PET-OMAD-S (machine-learned potential) run on chalcopyrite copper gallium telluride finished: ΔHf = -0.2 eV per atom [measured: formation enthalpy = -168.2 kJ/mol]
PBE+D3(BJ) run on Zn2MgO3 (No. 119), +4.5% uniaxial strain along [001], other dimensions held finished: electron effective mass = 0.22 m_e
r²SCAN run on Mo2Ta (No. 164) finished: phonon-limited in-plane resistivity ρab at 300 K = 4.980 μΩ-cm, e-ph resistivity at 300 K (I ∥ c) = 4.562 μΩ-cm, λ = 0.247, mean free path of electrons at 300 K = 17.82 nm
PET-OMAD-S (machine-learned potential) run on D022 vanadium trialuminide finished: Hill shear modulus = 91.05 GPa, E_VRH = 216.1 GPa, second-order elastic constant C11 = 217.0 GPa, second-order elastic constant C12 = 92.65 GPa, second-order elastic constant C13 = 42.11 GPa, second-order elastic constant C33 = 247.5 GPa
PBE+D3(BJ) run on zinc silicon nitride (ZnSiN2) (No. 160) (remark: without LO-TO splitting) finished: top zone-centre optical mode = 1005 cm^-1
GGA-PBEsol run on B3 beryllium sulfide finished: direction-averaged hole mass mh (harmonic mean) = 0.453 m_e, Hill shear modulus = 66.22 GPa, E_VRH = 162.0 GPa, second-order elastic constant C11 = 160.6 GPa, second-order elastic constant C12 = 65.96 GPa
GGA-PBE run on hcp cadmium (No. 194), +1.5% biaxial strain in the (10-10) plane (remark: doubtful) finished: density of states within about 0.2 eV of the Fermi energy = 0.283 states/eV per atom, energy relative to the unstrained structure = 3.356 meV per atom
PBE+D3 run on fluorite calcium fluoride, +2% biaxial strain in the (111) plane finished: electron effective mass = 0.55 m_e
GGA-PBEsol run on magnesium silicide (Mg2Si) (No. 225), -2.4% uniaxial strain along [111] finished: lowest ω_opt(Γ) (< 0 if imaginary) = 261.3 cm^-1
PBE+D3(BJ) run on brucite MgH2O2, +3% biaxial strain in the (0001) plane finished: lattice parameter a = 3.248 Å, c lattice constant = 4.534 Å, density = 2.339 g/cc, mean distance to the closest neighbouring atom = 1.200 Å, d_min(H–first shell) = 0.966 Å, longest H–X distance (X = first-shell neighbor) = 0.966 Å [measured: unstrained MgH2O2 (brucite, P-3m1): a = 3.13, c = 4.74 Å, density = 2.33 g/cm³]
PET-OMat-S (machine-learned potential) run on Al2PtIr (No. 123) finished: Hill shear modulus = 74.76 GPa, E_VRH = 199.4 GPa, second-order elastic constant C11 = 316.6 GPa, second-order elastic constant C12 = 131.6 GPa, second-order elastic constant C13 = 167.6 GPa, second-order elastic constant C33 = 240.7 GPa
GGA-PBEsol run on HfTiCN (No. 123) finished: Debye temperature from elastic constants = 679.2 K
GGA-PBEsol run on sodium iodide (NaI) (No. 225), at 1 GPa finished: direction-averaged hole mass mh (harmonic mean) = 0.691 m_e, Hill shear modulus = 10.81 GPa, E_VRH = 27.92 GPa, second-order elastic constant C11 = 48.11 GPa, second-order elastic constant C12 = 9.35 GPa [measured: NaI (Fm-3m) at ambient pressure: Young's modulus = 22 GPa, C12 = 9.12 GPa (single crystal, 300 K); NaI (NaCl type, Fm-3m) at ambient pressure: C11 = 30.35 GPa (single crystal, 298 K, adiabatic); NaI (rock salt, Fm-3m) at ambient pressure: shear modulus = 8.56 GPa (single crystal, 298 K, Hill average of single-crystal constants, ultrasonic pulse)]
r²SCAN run on SnSi5 (No. 119), +1.5% biaxial strain in the (001) plane finished: energy relative to the unstrained structure = 4.748 meV per atom, average of the two in-plane principal stresses (tension taken as positive) = 2.237 GPa
GGA-PBEsol run on GaCaSiH (No. 156), -1.5% biaxial strain in the (0001) plane (remark: doubtful) finished: mean distance to the closest neighbouring atom = 2.051 Å, out-of-plane strain ε⊥ for the (0001) orientation = 1.072 %
GGA-PBEsol run on Sc2AlN3 (P3m1) finished: Hill shear modulus = 52.05 GPa, E_VRH = 140.8 GPa, second-order elastic constant C11 = 254.1 GPa, second-order elastic constant C12 = 111.2 GPa, second-order elastic constant C13 = 100.2 GPa